DFT results

Crystal, Space group, System, Method, Incompressibility [GPa]
ordered In₀.₅Ga₀.₅P₀.₂₅Sb₀.₇₅, R3̄m, -, DFT-r2SCAN, 63
ZnCuAs, P6₃mc, -, SevenNet-0 (machine-learned potential), 67
ordered NaBr₀.₅I₀.₅, P4/mmm, -, SevenNet-l3i5 (machine-learned potential), 17
AlZnCo₂Rh₂Ti₂, P4̄m2, -, DFT-r2SCAN, 206
BaSrSbBr, R3m, on the lattice of BaSrSbI, SevenNet-0 (machine-learned potential), 22
TiWSiC₃, P3m1, -, PET-OMat-S (machine-learned potential), 191
Al₂Pd₂FeMnTi₂, P4̄m2, -, MACE-MPA-0 (machine-learned potential), 134
ordered Cd₀.₇₅Hg₀.₂₅S₀.₇₅Se₀.₂₅, Amm2, -, DFT-r2SCAN, 58
Al5GaP5As, Pmm2, -, GFN1-xTB (tight binding), 69
CoIrZr₆, I4/mmm, -, MACE-MPA-0 (machine-learned potential), 121
Cu₂Ni₉Fe, P4/mmm, -, PET-OMat-S (machine-learned potential), 188
La₆As₂P₃Te, C2/m, -, DFT-r2SCAN, 71
K₂Mg₂SbBi, P4mm, -, PET-OMAD-S (machine-learned potential), 21
RhThAs, F4̄3m, -, DFT-r2SCAN, 129
Sc2MnAgC, P4/mmm, -, MACE-MPA-0 (machine-learned potential), 74
FePtAl2, P4/mmm, -, DFT-r2SCAN, 204